Calculations on a beta-Na3PS4(001) slab (6.9 Å thin film) with PET-OMat-S+D3(BJ) (machine-learned potential) yield a surface energy of 0.47 J/m2. Experimentally, ZnTe (F-43m) has a surface energy of 0.56 J/m² ((110) face, fracture energy, fracture experiments). With MACE-MPA-0+D3(BJ) (machine-learned potential), we obtain for the (10-10) surface of wurtzite ZnTe [P63mc] (14.8 Å film) a surface energy of 0.37 J/m2. Calculations on Cd1 Pt1 Y1 [I4mm] with PET-OMat-S (machine-learned potential) yield a formation energy from the elements of -0.76 eV per atom. Calculations on HfZrVN3 [P3m1] with vdW-DF-cx (remark: doubtful: the cell's symmetry or starting geometry may have kept it from a lower structure) yield a DOS near E_F (about ±0.4 eV) of 0.539 states/eV per atom. With DFT-PBE, we obtain for a Sn substitutional on Ga (SnGa) (3-fold site) in Co1 Ga5 Lu1 [P4/mmm] (substituted fraction x = 1/20) a lattice parameter a of 4.221 Å, a lattice parameter c of 6.786 Å, a mean distance between the dopant and its 3 nearest neighbours of 2.607 Å and a lattice volume change on a per-atom basis of 1.912 %. Experimentally, HfO2 (phase not stated) has a density of 10.108 g/cm³ (X-ray diffraction). With DFT-PBE, we obtain for rutile HfO2 [P42/mnm] a lattice parameter a of 4.885 Å, a lattice parameter c of 3.241 Å, a ρ of 9.041 g/cm^3, a ⟨d_NN⟩ of 2.106 Å and a shortest interatomic distance d_min of 2.106 Å. Calculations on ordered MoSSe0.25Te0.75 [P3m1] with DFT (LDA) yield a DOS near E_F (about ±0.4 eV) of 0.078 states/eV per atom. With DFT-PBEsol, we obtain for a neutral O-site vacancy (VO) (site 4 of 6) in ordered Hf0.75Zr0.25O2 [Amm2] (24-atom cell, chemical potentials of the pure elements) (remark: doubtful: it includes the strain energy of another functional's geometry) a formation energy of 6.31 eV.